Simulation summary

BaLaNO (Pca2₁), (100) face, 11.1 Å film / r2SCAN / EA: 1.0 eV
cubic calcium fluoride, (311) face, 8.2 Å film / r²SCAN+rVV10 / EA: 1.1 eV
BiAlO₃ (Pcca), (001) face, 14.7 Å film / PBEsol / EA: 4.0 eV
CaTlSCl (R3m), 2D sheet, 2 layers / HSE06 (remark: doubtful) / EA: 6.1 eV
Ba₂Zn₂SiSn (P6̄m2), (112̄0) face, 9.0 Å film / r²SCAN+SOC / EA: 2.9 eV
Pd₂TeSe₆ (P3̄1m), (0001) face, 4.8 Å film / HSE06 (remark: doubtful: this k-mesh is coarse for a metal) / EA: 4.8 eV
TeAsI (P21/m), sheet, 3 layers / rMS-RPBEl / EA: 4.2 eV
AcSCl (F4̄3m), (110) face, 17.2 Å film / PBEsol / EA: 1.9 eV
Cs₂TeCl₄Br₂ (I4/mmm), (100) face, 11.3 Å film / rSCAN / EA: 3.8 eV
β-NaFeO2-type magnesium tin nitride, (100) face, 5.9 Å film / HSE06 / EA: 4.0 eV
CdZn₄S₄Se (I4̄m2), (100) face, 5.8 Å film / HISS / EA: 3.3 eV
FrAuSe (Cmcm), (100) surface, 7.3 Å film / sX-LDA / EA: 2.7 eV
Ca₄FeO₅ (I4/m), (110) face, 10.4 Å film / HSE06 (remark: doubtful) / EA: 0.9 eV
U₂N₃ (uranium sesquinitride) (P3̄m1), (0001) face, 5.7 Å film / PBEsol+SOC / EA: 4.0 eV
In₃Al₂Sb₅ (Imm2), (100) face, 6.8 Å film / HSEsol / EA: 4.5 eV
α-lead dioxide, (010) face, 14.8 Å film / GAM / EA: 6.9 eV